crystal; symmetry; system; method; result
hexagonal CuGa₂SiN₄; P6̄m2, #187; Sb atom occupying a Si lattice site (Sb_Si), 1 in 4; DFT-LDA; density of states within about 0.4 eV of the Fermi level 0.104 states/eV per atom
orthorhombic Co₂Ni₂CuPd₃; Pmm2, #25; -; GGA-PBEsol; "density of states within about 0.4 eV of the Fermi level 1.177 states/eV per atom; spin polarisation near the Fermi level -62.09 %; largest spin moment on one atom 1.846 μB"